[transition-state theory on HSE06-D3(BJ)//r2SCAN+rVV10 with a ωB97M-V cluster correction] α-cristobalite SiO2(101) with 4.9 single silanols per nm², reaction O-SiH3* + HCOOH → O-SiH2(O2CH)* + H2 (co-reactant's ligand exchange; following O-H* + SiH3(NiPr2) → O-SiH3* + HNiPr2; the grafted Si is bonded to one O of the surface), 1.63 nm² cell (remark: r2SCAN+rVV10 missed its lab check on barriers): log10(r/s⁻¹) per free site from the gas at 1 Torr and 100 °C = -9.5, log10(r/s⁻¹) per free site from the gas at 1 Torr and 200 °C = -7.5, log10(r/s⁻¹) per free site from the gas at 1 Torr and 300 °C = -6.2, log10(r/s⁻¹) per free site from the gas at 1 Torr and 400 °C = -5.2, common logarithm of the rate coefficient in s⁻¹ for reaction from the adsorbed state at T = 100 °C = -7.5, common logarithm of the rate coefficient in s⁻¹ for reaction from the adsorbed state at T = 200 °C = -3.6
[PBEsol ΔSCF on r2SCAN geometries] baddeleyite-type hafnium dioxide, complex of an In dopant on a Hf site and a S dopant on an O site, charge +1, on the O site with 3 Hf at 2.04 to 2.14 Å, atom: O with 1 S at 1.71 Å, 2 Hf at 2.13 to 2.19 Å and 1 In at 2.47 Å, 1.7 Å from the defect (remark: such values missed their lab check): O 1s binding energy shift with respect to the corresponding site in the pristine bulk = 1.89 eV, O 1s core-level shift with respect to the site-averaged pristine bulk value = 1.65 eV